Q: What does PBEsol (partly with r2SCAN force constants) + T-matrix and Boltzmann transport give for C-site Cl ($\mathrm{Cl_{C}}$) in 4H-SiC (4H polytype, hexagonal (h) C site, charge -1, no free-carrier scattering, 1e20 defects/cm³) (remark: the same calculation in r2SCAN missed its lab check on dopants that give free carriers; the defect's scattering is probably a little low; from a small supercell, whose images affect the defect strongly)?
A: The κ$_{L}$ (⊥ c, 300 K) is 195 W m⁻¹ K⁻¹ and the κ$_{L}$ ∥ c at room temperature is 173 W m⁻¹ K⁻¹.